formula & symmetry & system & functional & remark & electron affinity [eV] \\
\hline
(101)-oriented Ge2Si surface & I41/amd & H-passivated thin film, t = 11.6 Å & DFT-PBEsol & - & 3.52 \\
(100)-oriented RbKMgH4 surface & I4mm & 8.1 Å thick layer & DFT-PBEsol & - & 0.81 \\
Ca2MnI6 & R-3 & free-standing 2D crystal, number of layers: 1 & HISS & - & 2.57 \\
W3S4Te2 & Cm & sheet, 2 layers & DFT-r2SCAN & doubtful & 3.17 \\
(11-20)-oriented Ga3B2NP4 surface & R3m & 6.9 Å thick layer & HISS+SOC & - & 4.05 \\
CdAt2 & R-3m & sheet, 3 layers & PBEsol+D3 & - & 4.15 \\
(11-20)-oriented Ta3AsP2 surface & P-6m2 & 6.6 Å thick layer & DFT-PBEsol & - & 4.65 \\
(100)-oriented Pb2Sn2S3Te surface & P-1 & 13.8 Å thick layer & DFT-PBEsol & doubtful: the cells may differ in a second way, such as a distortion that only some of them made, so their differences needn't come from the stated change & 4.30 \\
BiSb3Se4Te2 & Cm & free-standing 2D crystal, 2L & rVV10 & - & 5.03 \\
InGa5Se5S & Cm & free-standing 2D crystal, number of layers: 1 & r2SCAN+D3(BJ)-ATM & doubtful & 3.60 \\
MgRuO4 & P2/c & (001) surface, 5.0 Å film & DFT-r2SCAN & - & 5.76 \\
HfS2Cl2 & C2/m & free-standing 2D crystal, number of layers: 1 & optB86b-vdW & - & 4.41 \\
(001)-oriented La2PtN2 surface & I4/mmm & 12.6 Å thick layer & DFT-HSE06 & - & 2.51 \\
(001)-oriented Ca3InN3 surface & Cmcm & 12.5 Å thick layer & r2SCAN+rVV10 & - & 3.13 \\
(110)-oriented PbCO2Cl surface & C2/m & 16.6 Å thick layer & TASK & - & 2.66 \\
BiIn2SbTe6 & Pm & free-standing 2D crystal, 2L & rev-vdW-DF2 & doubtful & 4.88 \\